Compound	System	Theory	Remark	Result
bare W(110)	reaction CH3O3S* + H2O → MeSO3H + OH* at a full inhibitor layer of methanesulfonic acid (bound by MeSO3H → CH3SO3* + ½ H2; 6.1 per nm²), 1.48 nm² cell	r2SCAN+rVV10	this method missed its lab check on layers' densities and losses; a higher saddle may lie on the way; a lower path may exist; the top comes before the co-reactant splits	transition-state energy (relative to the separated reactants) 0.58 eV
Ru (0001), bare	reaction HfCp(NMe2)3 → Hf(C5H5)(NMe2)2* + NMe2* (HfCp(NMe2)3 = (cyclopentadienyl)tris(dimethylamido)hafnium) at a full inhibitor layer of trimethylamine (bound by NMe3 → C3H8N* + ½ H2; 3.2 per nm²), less one molecule per cell,, surface cell area 1.57 nm²	optB88-vdW//r2SCAN+rVV10	not checked against measurements; an unconfirmed saddle; the inhibitors move aside, over an unknown barrier	transition-state energy (relative to the separated reactants) 1.03 eV; activation barrier (from the adsorbed state) 2.22 eV; shift of the transition-state energy by the inhibitor (inhibited less uninhibited surface, each at its best site) 2.73 eV
amorphous Si3N4, surface groups: 4.3 NH2/nm² + 4.3 NH/nm²	reaction Mo(CO)6 → MoC6O6(NH2)* (in which the surface's Si-N bond parts, with what it took from the surface in brackets) at a full inhibitor layer of acetic acid (bound by AcOH + NH2* → C2H3O2* + NH3; 4.3 per nm²), less one molecule per cell,, surface cell area 1.16 nm²	HSE06-D3(BJ)//r2SCAN+rVV10	not checked against measurements; its edge-sharing tetrahedra may be unusually reactive; one patch of a glass that a learned potential made; the slab has a lower form	transition-state energy (relative to the separated reactants) 0.90 eV; activation barrier (from the adsorbed state) 1.55 eV; shift of the transition-state energy by the inhibitor (inhibited less uninhibited surface, each at its best site) 0.02 eV; reaction energy (from the separated reactants to the adsorbed products) -0.72 eV
amorphous Al2O3 surface bearing 7.2 OH groups per nm²	reaction O-H* + Ru(EtCp)2 → O-Ru(EtCp)* + EtCpH (Ru(EtCp)2 = bis(ethylcyclopentadienyl)ruthenium) at a full inhibitor layer of (dimethylamino)trimethylsilane (bound by SiMe3(NMe2) + H* → SiC3H9* + C2H7N; 2.7 per nm²), surface cell area 1.11 nm²	optB88-vdW//r2SCAN+rVV10	not checked against measurements; a higher saddle may lie on the way; from a constrained structure, not a true saddle; one patch of a glass that a learned potential made; the slab has a lower form	transition-state energy (relative to the separated reactants) 2.43 eV; activation barrier (from the adsorbed state) 3.49 eV; shift of the transition-state energy by the inhibitor (inhibited less uninhibited surface, each at its best site) 1.90 eV
clean (100)-oriented TiN surface	reaction MoO2Cl2 → MoO2Cl* + Cl* at a full inhibitor layer of acetylacetone (enol) (bound by Hacac → C5H7O2* + ½ H2; 3.4 per nm²), less one molecule per cell,, surface cell area 1.78 nm²	optB88-vdW//r2SCAN+rVV10	not checked against measurements; its electronic state is in doubt; the top may be a constrained point on the way into the layer	transition-state energy (relative to the separated reactants) -0.91 eV; shift of the transition-state energy by the inhibitor (inhibited less uninhibited surface, each at its best site) 2.57 eV
glassy TiO2	reaction Ti-O + HF → Ti-F + H-O of one molecule with one Ti-O bond, lowest value found among bonds of this type	PBE0-D3(BJ) on r2SCAN+rVV10 geometries	barely checked against measurements; a learned potential made the glass; probably about 0.2 eV too low, to judge by coupled cluster on molecules; the search is unsure in glasses with a metal; the molecule may have easier ways to react; the attacked bond doesn't fully break; the energy may include a settling of the glass	transition-state energy (relative to the free gas and the empty glass) 0.00 eV
amorphous SiO2 surface bearing 4.1 OH groups per nm²	reaction O-H* + MoO2Cl2 → O-MoO2Cl* + HCl at a full inhibitor layer of 1,2,4-triazole (bound by triazole + OH* → C2H2N3* + H2O; 3.4 per nm²), surface cell area 1.45 nm²	rev-vdW-DF2//r2SCAN+rVV10	not checked against measurements; one patch of a glass that a learned potential made; the slab has a lower form	transition-state energy (relative to the separated reactants) 1.55 eV; activation barrier (from the adsorbed state) 2.51 eV; reaction energy (from the separated reactants to the adsorbed products) 1.24 eV; reaction energy (from the separated reactants to the separated products) 0.89 eV
bare Mo(110)	reaction Si(nPr)(OMe)3 → SiC5H13O2* + CH2O* + H* (in which further bonds part too; Si(nPr)(OMe)3 = trimethoxy(propyl)silane), 1.12 nm² cell	RPBE//r2SCAN+rVV10	r2SCAN+rVV10 missed its lab check on barriers	transition-state energy (relative to the separated reactants) 0.98 eV; largest barrier from a minimum on the path itself 0.61 eV
amorphous HfO2 surface bearing 6.7 OH groups per nm²	reaction O-H* + HfCp(NMe2)3 → O-Hf(C5H5)(NMe2)2* + HNMe2 (HfCp(NMe2)3 = (cyclopentadienyl)tris(dimethylamido)hafnium) at a full inhibitor layer of CF3COOH (bound by CF3COOH + OH* → C2O2F3* + H2O; 4.2 per nm²), surface cell area 1.19 nm²	r2SCAN+rVV10	not checked against measurements; an unconfirmed saddle; one patch of a glass that a learned potential made	transition-state energy (relative to the separated reactants) 0.90 eV; activation barrier (from the adsorbed state) 1.66 eV; shift of the transition-state energy by the inhibitor (inhibited less uninhibited surface, each at its best site) 2.63 eV
methyl-terminated OSG (SiCOH) with Me/Si ≈ 0.33 (Si30C10O55H30 cell)	reaction Si-CH3 + HF → Si-F + CH4 of one molecule with one Si-CH3 bond, attack on Si bonded to 3 O and 1 C, cleaving one typical 1.84 Å bond to C that carries 3 H and 1 Si, at 111°, 111° and 111° to that bond	PBE0-D3(BJ) on r2SCAN+rVV10 geometries	barely checked against measurements; the glass is a bond-switching model; probably about 0.2 eV too low, to judge by coupled cluster on molecules	transition-state energy (relative to the free gas and the empty glass) 1.54 eV; activation barrier (from the molecule's lowest state beside the bond) 2.04 eV
bare C54-TiSi2(001) slab	reaction Hf(NMe2)4 → C8H23HfN4* + H* (by C-H scission; Hf(NMe2)4 = tetrakis(dimethylamido)hafnium) at a full inhibitor layer of bis(dimethylamino)dimethylsilane (bound by SiMe2(NMe2)2 → SiC4H12N* + C2H6N*; 1.3 per nm²), surface cell area 1.57 nm²	r2SCAN+rVV10	not checked against measurements; the slab has a lower form	transition-state energy (relative to the separated reactants) 0.93 eV; activation barrier (from the adsorbed state) 1.62 eV; shift of the transition-state energy by the inhibitor (inhibited less uninhibited surface, each at its best site) 3.39 eV
Cu2O(100) surface bearing 5.6 bridging OH groups per nm², representing the native oxide of copper	reaction O-[C3H9Si]* + Ru(EtCp)2 → O-Ru(EtCp)* + [C3H9Si]EtCp (Ru(EtCp)2 = bis(ethylcyclopentadienyl)ruthenium) at a full inhibitor layer of (dimethylamino)trimethylsilane (bound by SiMe3(NMe2) + H* → SiC3H9* + C2H7N; 2.8 per nm²), less one molecule per cell,, surface cell area 1.43 nm²	r2SCAN+rVV10	not checked against measurements; from a constrained structure, not a true saddle	transition-state energy (relative to the separated reactants) 4.24 eV; activation barrier (from the adsorbed state) 5.11 eV
hydroxylated monoclinic ZrO2(-111) facet bearing 4.5 bridging OH groups per square nanometer	reaction O-H* + Ru(EtCp)2 → O-Ru(EtCp)* + EtCpH (Ru(EtCp)2 = bis(ethylcyclopentadienyl)ruthenium) at a full inhibitor layer of 3-hexyne (bound by hexyne + H* → C6H11*; 3.0 per nm²), less one molecule per cell,, surface cell area 1.33 nm²	ωB97M-V//r2SCAN+rVV10	not checked against measurements; the reference layer relaxed to a lower form	transition-state energy (relative to the separated reactants) 1.30 eV; activation barrier (from the adsorbed state) 2.26 eV; shift of the transition-state energy by the inhibitor (inhibited less uninhibited surface, each at its best site) 0.29 eV; reaction energy (from the separated reactants to the adsorbed products) 1.11 eV; reaction energy (from the separated reactants to the separated products) 2.41 eV
Cu (111), bare	reaction Hf(OtBu)4 → C16H35HfO4* + H* (by C-H scission; Hf(OtBu)4 = tetrakis(tert-butoxo)hafnium) at a full inhibitor layer of pyridine (bound by pyridine → C5H4N* + ½ H2; 4.7 per nm²), less one molecule per cell,, surface cell area 1.48 nm²	optB88-vdW//r2SCAN+rVV10	not checked against measurements	transition-state energy (relative to the separated reactants) 0.71 eV; activation barrier (from the adsorbed state) 1.97 eV; shift of the transition-state energy by the inhibitor (inhibited less uninhibited surface, each at its best site) 0.56 eV; reaction energy (from the separated reactants to the adsorbed products) 0.32 eV
glassy MgSiO3	reaction Si-O + H2O → Si-OH + H-O of one molecule with one Si-O bond, attack at the Si of one SiO4 unit, 1.62 Å bond taken as typical, leaving O shared by 2 Si with a bridging angle of 122°	PBE0-D3(BJ) on r2SCAN+rVV10 geometries	barely checked against measurements; a learned potential made the glass; other bonds change too; probably about 0.2 eV too low, to judge by coupled cluster on molecules; the search is unsure in glasses with a metal; the highest of 2 saddles; the attacked bond doesn't fully break	transition-state energy (relative to the free gas and the empty glass) 0.90 eV